First-principles data

Within PET-MAD-S 1.6 (machine-learned potential), the ZrTi2N3(10-10) surface (P-3m1, trigonal) (10.6 Å film) is found to have a specific surface energy of 2.79 J/m2. the cubic aluminum phosphide(110) surface (3.9 Å film) was studied in SevenNet-l3i5 (machine-learned potential), where its specific surface energy equals 0.75 J/m2. The (100) surface of PtPdGeSi (Pmn21) (7.2 Å film) was studied in GGA-PBE, where its specific surface energy equals 1.23 J/m2. the Nb3WSi8(010) surface (Immm, orthorhombic) (12.2 Å film) was studied in GGA-PBE, where its specific surface energy equals 1.92 J/m2.